DFT results

Ca3GaAs3 in Cmce by r2SCAN+rVV10 -> electron density-of-states effective mass 0.48 m_e, N_C (300 K) 8.3e+18 per cm³, energy separation to the next conduction band 0.40 eV, effective mass (holes) 0.63 m_e, hole density-of-states effective mass 0.70 m_e, valence-band effective DOS at 300 K 1.5e+19 per cm³
CH3O3PSn in P21/c by r2SCAN+rVV10 -> electron effective mass m* 0.96 m_e
Y3GaO in Pm-3m by r2SCAN -> unscreened free-carrier plasma energy ħω_p 4.01 eV, lowest-energy plasmon 9.18 eV, −ε′/ε″ (633 nm) 0.47, α_s (opaque sample) 45 %, daylight transmission at 10 nm thickness 24 %, absorptive part ε_2 of the interband dielectric function averaged from 800 to 2500 nm 12
Ba4Pu3MoO12 in Im-3m by r2SCAN -> Mo local moment 1.00 μB
La4SnSbSe2 in P2/m by r2SCAN+rVV10 -> ⟨q_Bader⟩(La) 1.57 e, ⟨q_Bader⟩(Sn) -1.75 e, ⟨q_Bader⟩(Sb) -1.66 e, ⟨q_Bader⟩(Se) -1.43 e
Zr3AsN in Cmcm by r2SCAN -> elastic tensor component C44 86.2 GPa, elastic tensor component C55 115 GPa, elastic tensor component C66 130 GPa
Cd2Sb3I in C2/c by r2SCAN+rVV10 -> volume 33 A^3/atom
Rb2NaUI6 in P2_1/c by r2SCAN+U -> band center ε_5p − E_VBM of occupied I states -2.36 eV
CaAuAl6 in P4/mmm by r2SCAN -> Im ε_inter at ħω = 3 eV 26, Im ε_inter at ħω = 5 eV 4.1
InIrS in Pmn2_1 by r2SCAN -> volume 18 A^3/atom
Gd5O4(TeO3)2I3 in C2/m by r2SCAN shifted to the HSE06 gap -> n_∞ 2.16, high-frequency dielectric constant ε_∞ 4.66, n(589 nm) 2.24, birefringence Δn at long wavelengths 0.078, Δn at 589 nm 0.095, Abbe number 19
Si2Se in Cmcm by r2SCAN+rVV10 -> bulk modulus divided by modulus of rigidity 1.48, speed of longitudinal sound waves 4.83 km/s, transverse elastic wave velocity v_t 2.88 km/s, average sound velocity 3.19 km/s, T_Debye 335 K, κ_L,min 0.73 W m⁻¹ K⁻¹
perovskite-type DyRh3B by r2SCAN -> unscreened free-carrier plasma energy ħω_p 3.68 eV, lowest-energy plasmon 13.63 eV, α_s (opaque sample) 48 %, daylight transmission at 10 nm thickness 16 %, absorptive part ε_2 of the interband dielectric function averaged from 800 to 2500 nm 14
NaBiVCl6 in P-31c by r2SCAN+U+rVV10 -> electron effective mass m* 3.50 m_e
MnRh3H4 in Pm-3m by r2SCAN -> manganese 3d density of states at the Fermi energy per eV per manganese atom 0.099, rhodium 4d density of states at the Fermi energy per eV per rhodium atom 0.51, hydrogen 1s density of states at the Fermi energy per eV per hydrogen atom 0.027
LaMgCdGe2 in I-4m2 by r2SCAN -> absorptive part ε_2 of the interband dielectric function averaged from 800 to 2500 nm 23